## sodium neptunium iodide (NaNpI6) in R-3, rhombohedral
r²SCAN+rVV10 results
net magnetization: 0.0 Bohr magnetons per atom

## YScZn2 intermetallic in P4/mmm, tetragonal
r2SCAN meta-GGA results
incompressibility: 74 GPa

## potassium lanthanum holmium sulfide (K2LaHoS4) in P2/m, monoclinic
r²SCAN+rVV10 results
energy separation between the two highest valence bands: 0.00 eV

## calcium tellurate (CaTeO4) in P2_1/c, monoclinic
r2SCAN meta-GGA results
incompressibility: 114 GPa